Computed values

triclinic Cr$_3$W(PO$_4$)$_6$ in #1 was studied in hybrid DFT (HSE06), where its calculated VBM–CBM gap equals 2.06 eV.
tetragonal intermetallic La$_{12}$YMg$_3$ in #123 was studied in DFT (r2SCAN), where its calculated VBM–CBM gap equals 0.00 eV.